According to DFT (r2SCAN), Ti2Pd3Cu4 (C2/m) has a ⟨ε2^inter⟩ (800–2500 nm) of 30.
At the DFT (r2SCAN) level, orthorhombic Pd5Sb (Cmmm, no. 65) shows a ⟨ε2^inter⟩ (800–2500 nm) of 45.
At the DFT (r2SCAN) level, La2Ir5B4 (Fmmm) shows a ⟨ε2^inter⟩ (800–2500 nm) of 18.
According to DFT (r2SCAN), tetragonal Y2Pd4P3 (I-4m2, no. 119) has a ⟨ε2^inter⟩ (800–2500 nm) of 24.
At the DFT (r2SCAN) level, orthorhombic Pd5Pt6Zn (Immm, no. 71) shows a ⟨ε2^inter⟩ (800–2500 nm) of 64.
At the DFT (r2SCAN) level, tetragonal TaRh3Zn2 (P4/mmm, no. 123) shows a ⟨ε2^inter⟩ (800–2500 nm) of 39.
At the DFT (r2SCAN) level, trigonal TiV8Mo3 (P3m1, no. 156) shows a ⟨ε2^inter⟩ (800–2500 nm) of 55.
At the DFT (r2SCAN) level, orthorhombic TiCoNiPt (Pmmm, no. 47) shows a ⟨ε2^inter⟩ (800–2500 nm) of 26.
At the DFT (r2SCAN) level, monoclinic Pd3Pt4In2 (C2/m, no. 12) shows a ⟨ε2^inter⟩ (800–2500 nm) of 46.
At the DFT (r2SCAN) level, rhombohedral Co3NiSi4 (R3, no. 146) shows a ⟨ε2^inter⟩ (800–2500 nm) of 14.
At the DFT (r2SCAN) level, tetragonal Mg3Pd4Sn (I4/mmm, no. 139) shows a ⟨ε2^inter⟩ (800–2500 nm) of 17.
At the DFT (r2SCAN) level, trigonal SnNb6S8 (P-3, no. 147) shows a ⟨ε2^inter⟩ (800–2500 nm) of 14.
According to DFT (r2SCAN), tetragonal Pd7AgSb2 (I4/mmm, no. 139) has a ⟨ε2^inter⟩ (800–2500 nm) of 32.
According to DFT (r2SCAN), orthorhombic La2Ir2Sn (Immm, no. 71) has a ⟨ε2^inter⟩ (800–2500 nm) of 28.
According to DFT (r2SCAN), orthorhombic Y2NiGe4 (Amm2, no. 38) has a ⟨ε2^inter⟩ (800–2500 nm) of 26.
According to r2SCAN+rVV10, Ta2IrS6 (C2/m) has a ⟨ε2^inter⟩ (800–2500 nm) of 6.8.
At the DFT (r2SCAN) level, orthorhombic SrIrB (Cmce, no. 64) shows a ⟨ε2^inter⟩ (800–2500 nm) of 23.
According to DFT (r2SCAN), monoclinic Na3Ag2Sn4 (C2/m, no. 12) has a ⟨ε2^inter⟩ (800–2500 nm) of 12.
At the DFT (r2SCAN) level, PaPuP2 (R-3m) shows a ⟨ε2^inter⟩ (800–2500 nm) of 25.
According to DFT (r2SCAN), Sr2PdAuAs2 (P-6m2) has a ⟨ε2^inter⟩ (800–2500 nm) of 9.1.
According to DFT (r2SCAN), tetragonal NiCu12Au3 (P4/mmm, no. 123) has a ⟨ε2^inter⟩ (800–2500 nm) of 50.
According to DFT (r2SCAN), tetragonal HfCuGe (I4/mmm, no. 139) has a ⟨ε2^inter⟩ (800–2500 nm) of 19.
At the DFT (r2SCAN) level, LaNiAs (P-6m2) shows a ⟨ε2^inter⟩ (800–2500 nm) of 17.
According to DFT (r2SCAN), tetragonal BaZnSn3 (I4mm, no. 107) has a ⟨ε2^inter⟩ (800–2500 nm) of 16.
At the DFT (r2SCAN) level, orthorhombic ScZrSi2 (Amm2, no. 38) shows a ⟨ε2^inter⟩ (800–2500 nm) of 25.
At the DFT (r2SCAN) level, tetragonal Mo2N shows a ⟨ε2^inter⟩ (800–2500 nm) of 42.
According to DFT (r2SCAN), tetragonal TaV2Co5 (I4/mmm, no. 139) has a ⟨ε2^inter⟩ (800–2500 nm) of 30.
According to DFT (r2SCAN), orthorhombic Ag2AuZn3 (Fmmm, no. 69) has a ⟨ε2^inter⟩ (800–2500 nm) of 36.
According to DFT (r2SCAN), Ti2FeGa (P4/mmm) has a ⟨ε2^inter⟩ (800–2500 nm) of 35.
According to DFT (r2SCAN), tetragonal Ca4Hg3Sb (I4/mmm, no. 139) has a ⟨ε2^inter⟩ (800–2500 nm) of 31.
At the DFT (r2SCAN) level, hexagonal YNb6Sn6 (P6/mmm, no. 191) shows a ⟨ε2^inter⟩ (800–2500 nm) of 43.
According to DFT (r2SCAN), rhombohedral Ti5Ga2C3 (R-3m, no. 166) has a ⟨ε2^inter⟩ (800–2500 nm) of 24.